DFT results

B3LYP-D4/C-PCM run on second intermediate along the reaction coordinate for Ge–Sn cleavage by OH⁻ in water (GeSn modeled as a GeF3-SnH3 cluster), 3 further explicit waters, etchant at 1 mol/L, associative path; at this point: with the bond broken and a new group on the center finished: distance between the central Ge and the leaving Sn = 4.769 Å
B3LYP-D4/C-PCM run on intermediate formed during Ge–Sn scission of GeH3-SnH3 (GeSn model cluster) by OH⁻ in water, 3 further explicit waters, etchant at 1 mol/L, direct path with no adduct; at this point: with the bond broken and a new group on the center finished: distance between the central Ge and the leaving Sn = 4.458 Å, d(Ge–O) of the new bond = 1.824 Å, angle between the newly formed bond and the leaving-group bond = 82 deg
B3LYP-D4/C-PCM run on the intermediate in the aqueous cleavage of the Ge-Sn bond of GeH3-SnH3 (a cluster model of GeSn) by water, 3 further explicit waters, in pure water, direct path with no adduct; at this point: with the bond broken and a new group on the center finished: distance between the central Ge and the leaving Sn = 5.226 Å, d(Ge–O) of the new bond = 1.893 Å, angle between the newly formed bond and the leaving-group bond = 68 deg
B3LYP-D4/C-PCM run on the first transition state in the aqueous cleavage of the Ge-Sn bond of Ge(OH)3-SnH3 (a cluster model of GeSn) by OH⁻, 3 further explicit waters, etchant at 1 mol/L, associative path; at this point: Ge-O forms finished: distance between the central Ge and the leaving Sn = 2.611 Å, magnitude of the imaginary frequency ν‡ = 99 1/cm, internuclear distance of the nascent Ge–O bond = 2.516 Å, angle θ between the incipient bond and the bond to the leaving group (LG) = 81 deg